Calculated properties

formula; system; functional; remark; result
clean (10-10) surface of AlN; "C atom (bonded to 3 H and Si; one of 6 alike) of intact adsorbed SiMe3(NHSiMe3), 0.59 nm⁻² coverage"; PBEsol ΔSCF on r2SCAN+rVV10 geometries; "not checked against measurements; at best metastable, as a reacted form is lower"; core-level C 1s binding-energy shift (relative to C bonded to 3 H and Si in gaseous SiMe3(NHSiMe3)) 0.51 eV
•C≡Si3 center with S added close to the SiO2/4H-SiC{0001} interface; distance from interface 2 1.0 Å, within 4H-SiC, (000-1) C-face in contact with SiO2; DFT-HSE06; "one site in one model; this method missed its lab check"; isotropic S-33 hyperfine coupling of the atom with the most spin (charge state +1) 17.7 MHz
O vacancy with 2 added H atoms near the amorphous La2O3/amorphous SiO2 interface; distance from interface 1 into the amorphous La2O3: 0.5 Å; TASK; "one site in one model; includes a wider rearrangement of the stack; its depth differs with its charge; the same calculation in HSE06 missed its lab check"; transition level above valence band of amorphous La2O3 (+2/0) 2.86 eV
gaseous Mo(NtBu)2(NH2); name: amidobis(tert-butylimido)molybdenum; G0W0@ωB97X-D3(BJ)//ωB97X-D3(BJ); not checked against measurements; "binding energy of occupied level 19 (counted from the highest, with levels of like energy grouped) 22.2 eV; binding energy of occupied level 20 (counted from the highest, with levels of like energy grouped) 22.5 eV; binding energy of occupied level 21 (counted from the highest, with levels of like energy grouped) 25.7 eV; binding energy of occupied level 22 (counted from the highest, with levels of like energy grouped) 26.4 eV"
alpha-germanium; Bi–P complex (BiGe–PGe), total magnetic moment 0 μB for q = +2 and 1 μB for q = +1; DFT-HSE06; "one charge is never the lowest (negative U); the pair isn't bound at some charges; such values missed their lab check"; "relaxation energy (charge +2, from the geometry of charge +1) 0.22 eV; Huang Rhys factor (charge +2, from the geometry of charge +1) 14; effective phonon energy (charge +2, along the +2/+1 configuration coordinate) 15 meV; effective phonon energy (charge +1, along the +2/+1 configuration coordinate) 11 meV"
(La, Li) co-doped anatase TiO2 (1 La_Ti + 1 Li_i in 16 f.u.); minimum-energy configuration among those examined, at zero applied stress; HSE06 on r2SCAN+rVV10 geometries; "the same calculation in r2SCAN+rVV10 missed its lab check; the rutile cell is partly reconstructed; the rutile cell can't hold a distortion that may lower it; these methods wrongly put other TiO2 phases below rutile"; energy relative to the rutile phase -118.7 meV per formula unit
amorphous indium zinc oxide with an atomic In:Zn ratio of 1:5; "Zn atom (neighbours O at 1.90, 1.94 and 2.01 Å; H at 1.80 Å; nearest metal Zn at 2.83 Å; 1.8 Å from the defect) at an O vacancy holding one H (charge +1; as H on metal; the missing O was bonded to 1 In and 3 Zn; nearest metals In at 2.0 Å, Zn at 2.1 Å, Zn at 2.3 Å, Zn at 3.1 Å and Zn at 3.2 Å)"; LAK on r2SCAN geometries; "such values missed their lab check; a learned potential made the glass"; "quadrupole coupling C_Q of ⁶⁷Zn -23.1 MHz; field-gradient asymmetry η 0.45"
GaAs (F-43m) with Tl on 3.12% of the Ga sites (6.9×10²⁰ cm⁻³); periodic array of neutral dopants, at the undoped r2SCAN lattice, no spin-orbit coupling; TASK on r2SCAN geometries; not checked against measurements; "energy of the conduction valley at L relative to the band edge (undoped host) 0.337 eV; change on doping in the energy of the conduction valley at L relative to the band edge 0.002 eV"